amorphous SiO$_2$ surface bearing 4.1 OH groups per nm², reaction O-H* + TiCl4 → O-TiCl3* + HCl at a full inhibitor layer of acetic acid (bound by AcOH + OH* → C2H3O2* + H2O; 3.4 per nm²), less one molecule per cell,, in-plane cell area 1.45 nm², pressure of the gas 10 Pa
functional: transition-state theory on rev-vdW-DF2//r²SCAN+rVV10
remark: not checked against measurements; one patch of a glass that a learned potential made; the slab has a lower form; with estimated vibrations
lg(r$_{net}$ / s⁻¹) per site, competing pathways excluded, T = 150 °C: -2.0
lg(r$_{net}$ / s⁻¹) per site, competing pathways excluded, T = 250 °C: -1.6
lg(r$_{net}$ / s⁻¹) per site, competing pathways excluded, T = 350 °C: -1.3